Calculated properties

compound	space group	case	theory	remark	¹⁷O A_iso [MHz]	axial component of the ¹⁷O hyperfine tensor, (A∥ − A_iso)/2 [MHz]	nuclear quadrupole coupling constant of ¹⁷O [MHz]	integrated spin magnetization in the atom's Voronoi volume [electrons]
quartz (SiO2)	P3_221	interstitial Na atom neighboring Si-site B (Na_i–B_Si), charge +1, spin 1/2, about C1 symmetry, nucleus: O with 1 Si at 1.67 Å and 1 Na at 2.26 Å, with the most spin	PBEsol on HSE06 geometries	not fully relaxed	-23.3	-111	-12.3	0.759
monoclinic ZrO2	-	Zr-site Nb neighboring O-site C (Nb_Zr–C_O), charge -2, spin 1/2, on the O site with 4 Zr at a mean 2.21 Å, about C1 symmetry, nucleus: O with 2 Zr at 2.03 to 2.12 Å and 1 Nb at 2.11 Å, 2.11 Å from the atom with the most spin	PBEsol on HSE06 geometries	-	3.36	-1.27	-1.09	0.024